Task: estimate the DFT (PBEsol) result for wurtzite-structure AlN containing 12.5 at.% strontium and 12.5 at.% tin relative to total cations (zero stress, one Al36Sr6Sn6N48 special quasirandom structure (SQS), single-domain) (remark: the same calculation in r2SCAN+rVV10 missed its lab check).
Answer: piezoelectric constant d33 6.5 pm/V, piezoelectric constant d31 -3.0 pm/V, piezoelectric constant d15 -5.1 pm/V and piezoelectric constant d33,f of a clamped film (along c) 4.38 pm/V